Computed values

complex between the products SiH<sub>3</sub>OC(CH<sub>3</sub>)(O) and HN(CH<sub>3</sub>)<sub>2</sub> of the gas-phase SiH<sub>3</sub>N(CH<sub>3</sub>)<sub>2</sub> + CH<sub>3</sub>C(O)OH protolysis, singlet by ωB97X-D3(BJ) => r_H–N (bond formed during the reaction) 1.02 Å, H-N Mayer bond order (bond formed by the reaction) 0.95
transition state of the gas-phase reaction Ti(N(CH3)2)4 + SiH3NHSiH3 → Ti(N(SiH3)2)(N(CH3)2)3 + HN(CH3)2, singlet path, step 2 of 2; second reactant: a molecular model of an imide bridge; surface modeled: silicon nitride by ωB97X-D3(BJ) => r_H–N (bond formed during the reaction) 1.12 Å, H-N Mayer bond order (bond formed by the reaction) 0.70
transition state of the gas-phase protolysis Mo(N(CH3)2)4 + (CH3)2NNH2 → Mo(CH3N(CH3)NH)(N(CH3)2)3 + HN(CH3)2, singlet path by ωB97X-D3(BJ) => r_H–N (forming bond) 1.22 Å, MBO(H···N) for the bond being formed 0.53